First-principles data

Q: What does r²SCAN+rVV10 give for AlN(10-10), with one OH on each top Al and one H on each top N, after replacing 2.2 OH per nm² by Cl (0.93 nm² cell) (remark: from a provisional projection; the starting surface has a lower form)?
A: The average Cl–Al ICOHP of added Cl bonded to 1 Al is -7.11 eV and the mean ICOBI per Cl–Al bond, added Cl with 1 Al neighbors is 0.81.

Q: What does r²SCAN+rVV10 give for the (0001) surface of α-Al2O3 with 0.7 HCl per nm² adsorbed on the clean surface (periodic surface cell, 1.37 nm² in area) (remark: from a provisional projection)?
A: The average Cl–Al ICOHP of added Cl bonded to 1 Al is -7.50 eV and the mean ICOBI per Cl–Al bond, added Cl with 1 Al neighbors is 0.87.